PET-OMat-S (machine-learned potential) predicts that a neutral C interstitial in RhPdIn2 (space group P4/mmm) (32-atom cell, from the pure elements) has a formation energy E_f of 3.22 eV. GGA-PBEsol gives a neutral O vacancy (site 8 of 8) in ScAlNb2O8 (space group Cm) (36-atom cell, from the pure elements) a formation energy E_f of 5.92 eV. r²SCAN+SOC gives a neutral native As interstitial in Ca8As5Se (space group I-4, tetragonal) (28-atom cell, from the pure elements) (remark: doubtful: it includes the strain energy of another functional's geometry) a formation energy E_f of 0.96 eV. r²SCAN+rVV10 predicts that a neutral Au antisite on the Zn site in Zr3RhNiAuZn3 (space group P3, trigonal) (27-atom cell, from the pure elements) (remark: doubtful: it includes the strain energy of another functional's geometry) has a formation energy E_f of -0.04 eV. vdW-DF2 gives a neutral Co-site vacancy in Fe-Co compound Fe7Co (space group Pmmm, orthorhombic) (32-atom cell, Co-rich) (remark: doubtful: it includes the strain energy of another functional's geometry) a formation energy E_f of 1.59 eV. r²SCAN gives a neutral Ag antisite on the Al site in Co-Ni-Ag-Al compound Co2NiAgAl4 (space group Cmmm, orthorhombic) (32-atom cell, from the pure elements) a formation energy E_f of 1.57 eV. HSE gives a neutral Sc vacancy in Sc6AlN7 (space group R-3) (28-atom cell, from the pure elements) (remark: doubtful: it includes the strain energy of another functional's geometry) a formation energy E_f of 11.42 eV. r²SCAN predicts that neutral interstitial H in Sr2FeTaO6 (strontium iron tantalum oxide) (space group Fm-3m, cubic) (30-atom cell, from the pure elements) (remark: not the ground state) has a formation energy E_f of 3.31 eV.